Calculated properties

Au$_{2}$CuGa$_{2}$ (space group Fmm2, No. 42) / PBEsol (remark: doubtful: it relaxed to a cell whose proportions differ from the given one's by over 8%) / volume 15.7 Å³/atom
ScTa$_{8}$ (space group I4/mmm, No. 139) / PBEsol / volume 18.1 Å³/atom
Ir$_{2}$Rh$_{3}$Ni$_{2}$ (space group P$\bar{1}$, No. 2) / HSE06 / volume 12.8 Å³/atom
ordered Ga$_{0.6}$Al$_{0.4}$P$_{0.8}$As$_{0.2}$ (space group Cm, No. 8) / GFN1-xTB (tight binding) / volume 22.3 Å³/atom